Relaxed structures from a DFT study of Ca on Ga's site next to N on O's site in Ga2O3 (C2/m); on the O site with 3 Ga at a mean 1.91 Å and the Ga site with 6 O at a mean 2.00 Å

They can include metastable forms, forms that only their symmetry keeps from distorting, and reference structures, such as a clean host or a free molecule. Many lattices were held, and may come from another functional. Learned potentials proposed many of the starting structures, and made any amorphous part.

A supercell with the defect (1 Ca, 67 Ga, 1 N and 101 O atoms, charge +3, net moment 1 μB), relaxed in HSE06:
170
Lattice="-3.3507 -4.5598 -11.2842 -1.3888 -12.1593 5.641 -10.8679 6.0797 -5.6454" pbc="T T T"
Ga -13.546 1.503 -15.273
O -13.031 -4.576 -13.493
O -13.05 -1.523 -13.504
O -13.046 1.515 -13.515
Ga -10.178 0.005 -12.963
Ga -10.132 -3.035 -12.945
O -9.149 -4.559 -12.656
O -9.109 -1.483 -12.685
Ga -13.342 -3.041 -12.354
Ga -13.39 0.002 -12.353
Ga -13.369 -6.093 -12.343
Ga -7.333 -1.745 -12.09
O -11.483 -3.033 -11.669
O -11.489 -0.007 -11.661
O -11.479 -6.111 -11.638
O -5.386 -4.546 -11.642
O -13.575 -7.599 -10.952
O -7.416 -6.106 -10.966
O -13.559 -4.569 -10.958
O -13.555 -1.523 -10.945
O -7.44 -3.118 -10.814
Ga -11.778 -10.644 -10.273
Ga -11.673 -4.569 -10.264
Ga -11.705 -7.6 -10.229
Ga -5.559 -6.063 -10.223
Ga -5.516 -3.079 -10.18
Ga -11.692 -1.529 -10.247
Ga -11.698 1.514 -10.25
Ga -8.85 -9.158 -10.055
O -9.787 -4.567 -9.956
O -9.756 1.505 -9.961
O -3.658 -6.104 -9.92
O -9.782 -1.558 -9.921
O -9.692 -7.631 -9.688
Ga -8.724 -6.025 -9.651
Ga -8.82 -3.075 -9.54
Ga -8.878 -0.036 -9.523
O -12.025 -12.158 -9.084
O -12.084 -9.142 -9.126
O -5.937 -7.623 -9.08
O -12.066 -6.072 -9.119
O -5.84 -4.569 -9.068
O -12.036 -3.052 -9.108
O -5.868 -1.539 -9.069
O -11.993 -0.005 -9.075
O -11.993 3.039 -9.1
O -6.256 -10.413 -8.789
N -7.565 -10.278 -8.599
O -8.09 -11.443 -8.141
O -8.146 -5.816 -7.967
O -8.338 -2.977 -7.8
O -8.337 0.013 -7.802
Ga -11.533 -3.058 -7.356
Ga -11.69 -9.132 -7.349
Ga -5.375 -7.596 -7.305
Ga -11.656 -6.065 -7.331
Ga -5.452 -4.568 -7.284
Ga -5.444 -1.528 -7.274
Ga -11.552 0.004 -7.299
Ga -11.525 3.059 -7.342
O -4.45 -12.169 -7.06
O -10.524 -10.611 -7.103
O -10.797 -7.616 -7.059
Ga -5.356 -10.635 -6.989
O -4.392 -9.13 -7.037
O -4.426 -6.071 -7.031
O -10.589 -4.585 -7.044
O -4.453 -3.046 -7.015
O -10.601 -1.522 -6.982
O -10.586 1.525 -6.989
O -10.576 4.583 -7.028
Ca -8.674 -7.594 -6.856
Ga -8.662 -4.528 -6.676
Ga -2.555 -3.056 -6.701
Ga -8.668 1.535 -6.651
Ga -8.676 -1.5 -6.627
Ga -8.862 -10.752 -6.253
O -6.84 -13.604 -6.054
O -12.942 -9.169 -6
O -12.95 -6.061 -5.988
O -6.755 -4.523 -5.975
O -6.771 -1.494 -5.976
O -6.773 1.538 -5.975
O -6.859 -10.655 -5.945
O -6.627 -7.675 -5.948
O -8.811 -5.957 -5.252
O -2.704 -4.588 -5.3
O -8.848 -2.992 -5.254
O -2.705 -1.529 -5.297
O -8.848 3.032 -5.268
O -8.891 -12.286 -5.231
O -8.848 -9.226 -5.204
O -8.837 0.014 -5.248
Ga -13.069 -7.596 -4.609
Ga -6.947 -6.07 -4.618
Ga -6.939 -3.03 -4.586
Ga -6.924 0.004 -4.566
Ga -6.974 3.034 -4.588
Ga -6.889 -12.184 -4.506
Ga -6.915 -9.098 -4.54
O -5.016 -15.196 -4.299
O -4.993 -12.162 -4.316
O -4.999 -9.168 -4.259
O -11.154 -7.569 -4.276
O -5.038 -6.093 -4.251
O -11.2 -4.534 -4.271
O -5.027 -3.035 -4.251
O -5.01 0.025 -4.255
O -11.224 -1.493 -4.22
O -11.204 1.499 -4.216
Ga -4.016 -13.692 -3.985
Ga -3.977 -10.664 -3.968
Ga -4.045 -7.614 -4.029
Ga -10.162 -6.037 -3.998
Ga -4.054 -4.568 -4.034
Ga -10.194 -3.029 -3.981
Ga -4.044 -1.513 -4.018
Ga -10.168 -0.004 -3.963
Ga -10.178 3.03 -3.978
Ga -10.227 -9.102 -3.938
O -7.266 -10.655 -3.407
O -7.311 -7.591 -3.435
O -7.271 -4.546 -3.441
O -7.251 -1.515 -3.414
O -7.263 1.532 -3.418
O -3.528 -4.573 -2.271
O -3.555 -1.527 -2.251
O -3.573 -13.691 -2.213
O -3.574 -10.676 -2.199
O -9.736 -9.118 -2.187
O -3.569 -7.62 -2.243
O -9.716 -6.054 -2.214
O -9.713 -3.032 -2.221
O -3.571 1.525 -2.154
Ga -6.851 -7.578 -1.675
Ga -6.854 -4.552 -1.693
Ga -6.792 -1.524 -1.65
Ga -6.825 -10.634 -1.626
O -5.842 -12.162 -1.377
O -5.835 -6.066 -1.352
O -11.999 -4.527 -1.405
O -5.851 -9.093 -1.336
O -5.827 -3.065 -1.288
Ga -3.9 -6.087 -1.168
Ga -3.891 -3.038 -1.157
Ga -3.937 -9.156 -1.112
Ga -10.068 -7.579 -1.07
Ga -10.081 -4.54 -1.072
Ga -3.896 -0.066 -1.06
Ga -3.947 -12.189 -1.039
O -2.041 -9.145 -0.434
O -8.178 -7.606 -0.365
O -8.156 -4.535 -0.361
O -2.011 -3.016 -0.409
O -2.014 -6.083 -0.284
O -4.016 -4.557 0.227
O -4.056 -7.543 0.323
O -10.26 -6.084 0.332
O -4.111 -10.603 0.364
Ga -2.149 -7.739 0.853
Ga -2.144 -4.432 0.909
Ga -2.231 -10.675 1.047
O -6.512 -6.072 1.292
Ga -5.514 -7.58 1.41
O -6.414 -9.108 1.469
Ga -5.4 -10.634 1.701
O -2.587 -12.163 2.211
O -2.606 -9.075 2.159
Ga -2.13 -9.109 3.934
Ga -2.092 -12.145 3.974
